Calculated properties

When TaW₄Cr₄ (I4/mmm, #139) (-1% biaxial strain in the (001) plane) is calculated with DFT (r2SCAN), the perpendicular strain ε⊥ along the (001) normal is 0.792 %. We ran hybrid DFT (HSE06) on Ga₂Al₄P₃Sb₃ (P-4m2, #115) (-3.6% biaxial strain in the (001) plane) and found that its perpendicular strain ε⊥ along the (001) normal is 3.204 %. When Nb2Mo2AgCu3 (P4mm) (-0.8% biaxial strain in the (001) plane) is calculated with DFT (r2SCAN), the perpendicular strain ε⊥ along the (001) normal is 0.708 %. We ran DFT (r2SCAN) on B11 TiAu (P4/nmm) (+1% biaxial strain in the (001) plane) and found that its perpendicular strain ε⊥ along the (001) normal is -1.178 %.